DFT results

Task: estimate the GGA-PBE result for RuPdSi2 in Pmn21.
Answer: lattice constant a 3.127 Å, lattice constant b 5.623 Å and lattice constant c 6.476 Å